{"formula": "a-GaZnO (Ga:Zn = 2:1)", "case": "O atom (of those within 4 Å) whose 1s level changes most at an O vacancy (charge 0)", "xc": "r2SCAN with a full core hole", "remark": "such values missed their lab check; a learned potential made the glass; some sites include a lasting rearrangement of the glass", "O K-edge XANES onset energy shift with respect to the same atom in the defect-free host, averaged over the 11 sites where the absorber is bonded to 2 Ga and 1 Zn [eV]": -0.31, "per-atom defect-induced shift of the O K-edge onset, averaged over the 13 O sites coordinated by 3 Ga [eV]": -0.47, "O K-edge XANES onset energy shift with respect to the same atom in the defect-free host, averaged over the 3 sites where the absorber is bonded to 1 Ga and 3 Zn [eV]": -0.14, "shift of the intensity-weighted mean energy of the oxygen K-edge absorption from the same atom's defect-free value, averaged across 32 sites [eV]": 0.03, "ΔE_centroid (O K-edge XAS, same atom with defect minus without, min over 32 sites) [eV]": -0.36, "O K-edge XAS center-of-mass shift relative to the same atom with no defect (top of the range over 32 sites) [eV]": 0.37}
{"formula": "amorphous In-Ga-Zn-O (In:Ga:Zn = 2:3:1)", "case": "O atom (neighbours Ga at 1.90 Å (which has 5 O), Ga at 1.98 Å (4 O), In at 2.11 Å (5 O), Zn at 2.20 Å (5 O); 2.47 Å from the defect) at an O vacancy (charge 0; the missing O was bonded to 2 In and 2 Ga; nearest metals Ga at 1.6 Å, In at 1.8 Å, In at 2.5 Å, Ga at 2.8 Å and Zn at 2.9 Å)", "xc": "r2SCAN with a full core hole", "remark": "such values missed their lab check; a learned potential made the glass", "O K-edge absorption onset shift relative to the same atom without the defect [eV]": -0.51, "shift in the center of gravity of the O K-edge absorption relative to the same atom without the defect [eV]": -0.50}
{"formula": "InGaZnO4 (amorphous, low density, 5.24 g/cm³)", "case": "O atom (neighbours Ga at 1.87 Å (which has 4 O), In at 2.03 Å (5 O), In at 2.19 Å (5 O); 2.39 Å from the defect) at an O vacancy (charge +2; the missing O was bonded to 1 In and 2 Zn; nearest metals Zn at 2.2 Å, In at 2.4 Å, Zn at 3.0 Å, Ga at 3.1 Å and Ga at 3.2 Å)", "xc": "LAK with a full core hole on r2SCAN geometries", "remark": "such values missed their lab check; a learned potential made the glass", "O K-edge absorption onset shift relative to the same atom without the defect [eV]": -1.09, "shift in the center of gravity of the O K-edge absorption relative to the same atom without the defect [eV]": -0.41}
{"formula": "a-GaZnO (Ga:Zn = 1:1)", "case": "O atom (neighbours Ga at 1.86 Å (which has 4 O), Ga at 1.93 Å (4 O), Ga at 1.97 Å (4 O); 1.86 Å from the defect) at an O vacancy (charge +2; the missing O was bonded to 2 Ga and 1 Zn; nearest metals Ga at 2.0 Å, Ga at 2.4 Å, Zn at 2.7 Å, Ga at 3.5 Å and Ga at 3.7 Å)", "xc": "r2SCAN with a full core hole", "remark": "such values missed their lab check; a learned potential made the glass", "O K-edge absorption onset shift relative to the same atom without the defect [eV]": -0.51, "shift in the center of gravity of the O K-edge absorption relative to the same atom without the defect [eV]": -0.01}
{"formula": "a-GaZnO (Ga:Zn = 5:1)", "case": "O atom (neighbours Ga at 1.85 Å (which has 4 O), Ga at 1.96 Å (4 O), Zn at 2.01 Å (4 O), Ga at 2.25 Å (5 O); 3.12 Å from the defect) at an O vacancy (charge +2; the missing O was bonded to 1 Ga and 2 Zn; nearest metals Ga at 2.3 Å, Zn at 2.9 Å, Ga at 2.9 Å, Zn at 2.9 Å and Ga at 3.3 Å)", "xc": "LAK with a full core hole on r2SCAN geometries", "remark": "such values missed their lab check; a learned potential made the glass", "O K-edge absorption onset shift relative to the same atom without the defect [eV]": -0.11, "shift in the center of gravity of the O K-edge absorption relative to the same atom without the defect [eV]": 0.17}